crystal & symmetry & case & theory & maximum long-time d-shell magnetic moment in the paramagnetic phase [Bohr magnetons] & maximum instantaneous local moment of a d shell [Bohr magnetons] \\
\hline
FeW2B2 & No. 127 & Cu on the Fe site, substituted fraction x = 1/6 & PBEsol+DMFT & 1.449 & 2.102 \\